Computed values

Q: What does r²SCAN-D4//ωB97X-D3(BJ) give for dissociative electron attachment to gas-phase SnH3(OH) yielding H⁻ and SnH2(OH) (remark: not checked against measurements)?
A: The thermodynamic threshold (T = 0 K) is 2.32 eV.

Task: estimate the ωB97X-D3(BJ) result for gaseous Hf(OtBu)4⁻ (doublet, anion of: tetrakis(tert-butoxo)hafnium) (remark: the ion is at best metastable).
Answer: center–ligand internuclear distance R(Hf–O) 2.026 Å, narrowest O–Hf–O angle 90 degrees and widest O–Hf–O angle 174 degrees

Q: What does r²SCAN give for vacancy-compensated Nd-doped Pca2₁ HfO2, Nd on 6.25% of cation sites and vacancies on 1.56% of O sites ((111) film at 0% biaxial strain, one quasi-random Hf30Nd2O63 cell, single domain, axis 1 the long one and 3 along the polarization as counted from fluorite) (remark: not checked against measurements)?
A: The piezoelectric constant e33 is -1.32 C m⁻², the piezoelectric constant e31 is -1.79 C m⁻², the piezoelectric constant e32 is -1.49 C m⁻², the piezoelectric constant e15 is -0.32 C m⁻² and the piezoelectric constant e24 is 0.58 C m⁻².

Task: estimate the HSE06 on r²SCAN geometries result for an O atom (bonded to 2 In, 1 Ga and 1 Zn; 2.85 Å from the defect) at an O vacancy holding two H (charge +2; as one H on metal and a hydroxyl; the missing O was bonded to 3 In; nearest metals In at 2.0 Å, In at 2.3 Å, In at 2.6 Å, In at 2.9 Å and In at 3.3 Å) in a-InGaZnO (In:Ga:Zn = 5:1:6) (remark: such values missed their lab check; a learned potential made the glass).
Answer: NQCC C_Q for ¹⁷O -2.99 MHz

Task: estimate the r²SCAN result for a Zn atom (bonded to 4 O; to 5 O without the defect; 2.19 Å from the defect) at an O vacancy holding one H (charge -1; as H on metal; the missing O was bonded to 2 In and 2 Zn; nearest metals Zn at 1.6 Å, Zn at 2.2 Å, In at 2.3 Å, In at 2.6 Å and Zn at 3.1 Å) in InGaZnO4 in the amorphous state (remark: such values missed their lab check; a learned potential made the glass; it may ionize in a larger cell; metals trap two of the electrons, and in HSE06 such forms are almost never as stable as charge +1; includes a lasting rearrangement of the glass).
Answer: ⁶⁷Zn quadrupole coupling constant (C_Q) 19.2 MHz and electric field gradient asymmetry parameter 0.39

Q: What does LAK on r²SCAN geometries give for an O atom (bonded to 1 In and 3 Zn; 3.04 Å from the defect) at an O vacancy (charge 0; the missing O was bonded to 4 Zn; nearest metals Zn at 1.7 Å, Zn at 1.9 Å, Zn at 1.9 Å, Zn at 3.0 Å and In at 3.4 Å) in amorphous In-Ga-Zn oxide (In:Ga:Zn = 1:1:4) (remark: such values missed their lab check; a learned potential made the glass)?
A: The NQCC C_Q for ¹⁷O is 3.31 MHz.

Task: estimate the r²SCAN+rVV10 result for a full inhibitor layer of hexafluoroacetylacetone (enol) (bound by Hhfac + OH* → C5HO2F6* + H2O) on methylated a-SiO2 representing SiOCH, with surface densities of 2.8 nm⁻² for Si-CH3 and 1.4 nm⁻² for OH (1.45 nm² cell, 0.7 molecules per nm²) (remark: another form might fill its gaps; one patch of a glass that a learned potential made; the slab may have a lower form; this layer may not form).
Answer: van der Waals footprint of the molecules as a fraction of the surface area 0.30, largest opening diameter 7.9 Å and ⟨z_top⟩ of the adsorbed molecules relative to the surface 3.3 Å

Q: What does r²SCAN give for an O atom (bonded to 4 In; 3.21 Å from the defect) at an O vacancy holding two H (charge 0; as two H on metals; the missing O was bonded to 2 In, 1 Ga and 1 Zn; nearest metals Zn at 1.9 Å, Ga at 2.1 Å, In at 2.5 Å, In at 3.1 Å and In at 3.6 Å) in amorphous In-Ga-Zn oxide (In:Ga:Zn = 3:2:1) (remark: not checked against measurements; a learned potential made the glass; with the core hole its sign may differ)?
A: The initial-state oxygen 1s core-electron binding energy minus its mean value in the film without defects is -0.56 eV and the initial-state O 1s core-level shift (CLS) from the same atom's binding energy in the pristine structure is -0.11 eV.

Task: estimate the rev-vdW-DF2 result for AlBr/γ-TiAl(110) (Al-terminated).
Answer: d(Al_ads–Ti_surf), shortest 2.54 Å, shortest Al-Al bond length at the adsorbate/surface interface 2.83 Å and d_Al–Br of the adsorbed species 2.28 Å

Task: estimate the LAK on r²SCAN geometries result for an O atom (bonded to 1 In and 3 Zn; 3.91 Å from the defect) at an O vacancy (charge +2; the missing O was bonded to 1 In and 3 Zn; nearest metals Zn at 2.0 Å, Zn at 2.3 Å, In at 2.6 Å, Zn at 2.7 Å and Zn at 3.3 Å) in amorphous In-Zn mixed oxide with a molar In-to-Zn ratio of 1:3 (remark: such values missed their lab check; a learned potential made the glass).
Answer: NQCC C_Q for ¹⁷O 0.73 MHz

Task: estimate the ωB97X-D3(BJ) result for gaseous InCl3(PH3)⁺ (doublet, in loosely held pieces, cation of: trichloro(phosphine)indium) (remark: DFT may falsely share the charge between the ion's pieces).
Answer: Hirshfeld charge on In 0.75 e, least positive Hirshfeld partial charge among the chlorine atoms -0.15 e, maximum Hirshfeld atomic charge q_max(Cl) -0.07 e, Hirshfeld atomic spin population of indium 0.01, lowest Hirshfeld spin population on a single Cl atom 0.00 and maximum Hirshfeld spin population on a single Cl atom 0.26

Task: estimate the PBEsol result for Zn-Ti co-doped wurtzite GaN with 8.33% Zn and 8.33% Ti on the cation sites (stress-free, one quasi-random Ga40Zn4Ti4N48 cell, single domain) (remark: the same calculation in r2SCAN+rVV10 missed its lab check).
Answer: piezoelectric strain coefficient d33 3.6 pm/V, piezoelectric strain coefficient d31 -1.8 pm/V, piezoelectric strain coefficient d15 -2.9 pm/V and effective piezoelectric coefficient d33,f of a clamped film along c 2.58 pm/V

Task: estimate the RPBE result for the point defect In(Zr) in rock-salt zirconium(III) nitride (Fm-3m) (remark: not checked against measurements).
Answer: isotropic elastic dipole (positive for lattice expansion) 3.8 eV

Q: What does harmonic transition-state theory on RPBE//rev-vdW-DF2 give for O2(a) → 2 O(a), Al3Sc(111), Al/Sc termination (remark: it probably has a faster way to split)?
A: The lg(k_fwd/s⁻¹) at 200 °C is 12.9, the lg(k_fwd/s⁻¹) at 300 °C is 12.9, the lg(k_fwd/s⁻¹) at 400 °C is 12.9, the log10(k_rev/s⁻¹) at 300 °C, per site at unit coverages is -32.9 and the log10 of the reactive uptake coefficient per gas-surface collision at T = 300 °C is 0.0.

Task: estimate the ωB97X-D3(BJ) result for gaseous TiF3(OH) (name: trifluoro(hydroxo)titanium).
Answer: center–ligand internuclear distance R(Ti–F) 1.754 Å, r(Ti-O) 1.766 Å, narrowest F–Ti–F angle 108 degrees, widest F–Ti–F angle 110 degrees, minimum bond angle θ(F–Ti–O) 109 degrees and maximum F-Ti-O angle 110 degrees

Q: What does ωB97M-V//ωB97X-D3(BJ) give for dissociative electron attachment to gas-phase Rh(O)H2 yielding O⁻ and RhH2 (remark: not checked against measurements; unsure, as CCSD(T) disagrees)?
A: The thermodynamic threshold (T = 0 K) is 1.73 eV.

Q: What does r²SCAN give for Na on Al's site in α-Al2O3 (R-3c) (charge -2, atom: Al with 6 O at 1.89 to 1.93 Å, 2.7 Å from the defect)?
A: The ground-state Bader charge of Al is 2.52 e and the change in Al Bader charge relative to the perfect crystal is 0.00 e.

Q: What does RPBE give for the point defect H(i) in cobalt metal (Fm-3m) (ferromagnetic, under 1 bar of H2, if no compound forms)?
A: The log₁₀ ceq (dissolved H atoms per host atom, T = 100 °C) is -7.3, the log₁₀ ceq (dissolved H atoms per host atom, T = 400 °C) is -5.5 and the log₁₀ ceq (dissolved H atoms per host atom, T = 800 °C) is -4.7.

Q: What does HISS give for regular network Hf-O bond near the interface of a-InGaZn4O7 with an a-HfO2 overlayer (1.7 Å into the amorphous HfO2 from interface 2, total charge 0, reaction: Hf-O + H2 → Hf-H + H-O) (remark: one path at one site in one model; not checked against measurements)?
A: The EIS − E(site⁰) − E(H2, gas) is 2.03 eV, the apparent activation energy relative to the separated neutral site and gas-phase H2 is 2.44 eV and the final-state energy on the reaction path, measured from the unreacted neutral site and isolated H2 is 1.74 eV.

Task: estimate the B2GP-PLYP-D3(BJ)//ωB97X-D3(BJ) result for the gas-phase dissociative ionization e⁻ + AlPhCl → AlPh + Cl⁺ + 2 e⁻ (remark: not checked against measurements).
Answer: thermodynamic threshold (T = 0 K) 16.49 eV

Task: estimate the RPBE result for the Mn-decorated Σ13 [001](510) symmetrical tilt boundary in fcc copper (1.02 solute atoms per nm²) (remark: the same calculation in r2SCAN missed its lab check).
Answer: ΔE_seg of the lowest-energy segregation site vs. the most stable bulk Cu site (negative = favourable) -0.39 eV

Task: estimate the r²SCAN result for the H(i)–N(O) center in ferroelectric orthorhombic hafnium(IV) oxide (charge -2, at a 4-fold site of O, C1 symmetry, atom: the defect's N, with 4 Hf, 1 H and 1 O as neighbours).
Answer: on-site IFC along the stiffest principal axis (rest of the lattice fixed) 23.8 eV/Å², middle eigenvalue of the on-site force-constant matrix with all other atoms held fixed 19.9 eV/Å² and smallest eigenvalue of the on-site force-constant matrix with all other atoms held fixed 16.4 eV/Å²

Task: estimate the PBE0-D3(BJ)/SMD//B3LYP-D4 result for the aqueous cleavage of the Sn-O bond of Sn(OH)3-OGa(OH)2(H2O) (a cluster model of an oxide of In, Ga, Zn or Sn, such as IGZO or ITO) by OH⁻ (3 further explicit waters, etchant at 1 mol/L, hydrolysis) (remark: this method missed its lab check; the change with temperature is unreliable; the metal has fewer neighbors than in many solids, so may react far more easily than its film; the metal may hold too few waters; ωB97M-V's barriers on metals are below measured ones; forms with a further bridge, which can be much lower, were left out).
Answer: per-bond log10 TST rate (rate in s⁻¹) for 1 M etchant at T = 80 °C 6.4

Q: What does LAK + Boltzmann transport give for clean Ta-terminated Ta2Si(110) surface (CuAl2-type structure) (cut with its top layer 0.75 Å above the next (Si) layer, primitive surface cell) (remark: the same calculation in r2SCAN missed its lab check on pure metals; a lower electronic state was found but not used)?
A: The 1 − p, with p the Fuchs specularity parameter (0 for specular reflection) is 0.240, the direction-averaged (ρ − ρ_bulk)·d per surface of a thick film is 6.70 μΩ cm nm, the excess resistivity × film thickness per surface, thick-film limit, for current flow along [001] is 5.17 μΩ cm nm, the excess resistivity × film thickness per surface, thick-film limit, for current flow along [1-10] is 8.24 μΩ cm nm, the 1 - p, unrelaxed (0 for a specular surface) is 0.292 and the dρ/d(1/t) per surface in the thick-film limit for specularity parameter p = 0 is 27.95 μΩ cm nm.